At the DFT-r2SCAN level, a Ga atom (bonded to 5 O; 3.48 Å from the defect) at an O vacancy holding two H (charge +2; as one H on metal and a hydroxyl; the missing O was bonded to 3 Ga; nearest metals Ga at 1.8 Å, Ga at 1.9 Å, Ga at 2.4 Å, Ga at 3.1 Å and Ga at 3.5 Å) in amorphous-phase Ga<sub>2</sub>O<sub>3</sub> (remark: not checked against measurements; a learned potential made the glass; without the cell's charged background, about 0.2 eV higher per unit of positive charge; with the core hole its sign may differ) shows a Ga 1s BE shift (initial state only) vs. mean Ga BE of the defect-free film of -0.18 eV and a defect-induced initial-state shift in the Ga 1s binding energy of the same atom of -0.01 eV.